DFT results

HSE06 predicts that the Co_Ti defect in rutile (TiO2) (charge -2, spin 3/2, about D2h symmetry, nucleus: Co with 6 O at 2.05 to 2.08 Å, part of the defect and with the most spin) (remark: transition-metal guests' couplings missed their lab check; the orbital term is left out, and may be large) has a ⁵⁹Co principal A value of smallest magnitude of -132 MHz, a principal component of A(⁵⁹Co) with intermediate magnitude of -158 MHz, a largest-magnitude ⁵⁹Co principal HFCC Aii of -218 MHz and a cobalt-59 Fermi contact coupling due to core polarisation of -234 MHz.